Calculated properties

PET-OMat-S (machine-learned potential) gives Ta2MoCN2 (Amm2) a lowest zone-centre optic mode frequency (negative when imaginary) of 166.1 cm-1.